Simulation summary

- Zr3Ga (Pm-3m): DFT-r2SCAN elastic tensor component C44 75.94 GPa, Poisson's ratio (Voigt–Reuss–Hill average) 0.269, longitudinal sound speed in the polycrystalline material 5.099 km/s, speed of sound (shear waves, polycrystal) 2.869 km/s, Debye temperature from elastic constants 347.3 K
- Hf3Zr3VBi2 (P-62m): PET-OMat-S (machine-learned potential) elastic tensor component C44 59.70 GPa, Poisson's ratio (Voigt–Reuss–Hill average) 0.304, longitudinal sound speed in the polycrystalline material 3.821 km/s, speed of sound (shear waves, polycrystal) 2.026 km/s, Debye temperature from elastic constants 238.2 K
- LaIr2GaSi (I4mm): PET-OMat-S (machine-learned potential) elastic tensor component C44 79.36 GPa, Poisson's ratio (Voigt–Reuss–Hill average) 0.251, longitudinal sound speed in the polycrystalline material 4.574 km/s, speed of sound (shear waves, polycrystal) 2.637 km/s, Debye temperature from elastic constants 329.7 K
- CeAsSb (P4/nmm): DFT-PBEsol elastic tensor component C44 34.48 GPa, Poisson's ratio (Voigt–Reuss–Hill average) 0.266, longitudinal sound speed in the polycrystalline material 4.258 km/s, speed of sound (shear waves, polycrystal) 2.406 km/s, Debye temperature from elastic constants 274.5 K
- Hf3Si3N8 (R3): PET-OMat-S (machine-learned potential) elastic tensor component C44 86.27 GPa, Poisson's ratio (Voigt–Reuss–Hill average) 0.291, longitudinal sound speed in the polycrystalline material 6.037 km/s, speed of sound (shear waves, polycrystal) 3.275 km/s, Debye temperature from elastic constants 477.3 K
- CClN (I4mm), 1.5 GPa: r²SCAN+D3(BJ) elastic tensor component C44 -3.50 GPa
- ZrCo7 (Fm-3m), on the lattice of ZrIr7: DFT-PBEsol elastic tensor component C44 50.23 GPa, highest spin magnetic moment among all atomic sites 2.014 Bohr magnetons, Poisson's ratio (Voigt–Reuss–Hill average) 0.217, longitudinal sound speed in the polycrystalline material 3.821 km/s, speed of sound (shear waves, polycrystal) 2.297 km/s, Debye temperature from elastic constants 309.3 K
- CrIn12 (Im-3): DFT-PBEsol (remark: not the ground state) elastic tensor component C44 11.71 GPa, highest spin magnetic moment among all atomic sites 3.598 Bohr magnetons, Poisson's ratio (Voigt–Reuss–Hill average) 0.377, longitudinal sound speed in the polycrystalline material 2.838 km/s, speed of sound (shear waves, polycrystal) 1.261 km/s, Debye temperature from elastic constants 146.7 K
- Cu2MnCl4 (I-4): PET-OMat-S (machine-learned potential) elastic tensor component C44 11.66 GPa, Poisson's ratio (Voigt–Reuss–Hill average) 0.322, longitudinal sound speed in the polycrystalline material 3.083 km/s, speed of sound (shear waves, polycrystal) 1.580 km/s, Debye temperature from elastic constants 185.6 K
- Ta3Nb2CN4 (P3m1): PET-OMat-S (machine-learned potential) elastic tensor component C44 178.7 GPa, Poisson's ratio (Voigt–Reuss–Hill average) 0.239, longitudinal sound speed in the polycrystalline material 7.047 km/s, speed of sound (shear waves, polycrystal) 4.124 km/s, Debye temperature from elastic constants 609.9 K
- CaAg (Pm-3m): DFT-HSE06 elastic tensor component C44 16.46 GPa, Poisson's ratio (Voigt–Reuss–Hill average) 0.307, longitudinal sound speed in the polycrystalline material 3.400 km/s, speed of sound (shear waves, polycrystal) 1.793 km/s, Debye temperature from elastic constants 200.2 K
- Mg2Pt9Ir (P4/mmm): DFT-HSE06 (remark: doubtful) elastic tensor component C44 119.7 GPa, highest spin magnetic moment among all atomic sites 1.188 Bohr magnetons, Poisson's ratio (Voigt–Reuss–Hill average) 0.322, longitudinal sound speed in the polycrystalline material 4.264 km/s, speed of sound (shear waves, polycrystal) 2.186 km/s, Debye temperature from elastic constants 295.2 K